DFT results

Task: estimate the DFT-LDA result for the barium strontium tungsten oxide BaSrW2O8 in I-4, no. 82.
Answer: single-crystal elastic constant C33 99.92 GPa, single-crystal elastic constant C44 31.97 GPa, Voigt-Reuss-Hill Poisson ratio ν_VRH 0.328, vL (polycrystal) 4.210 km s⁻¹, shear sound speed (polycrystalline) 2.129 km s⁻¹ and θD from elastic constants 289.0 K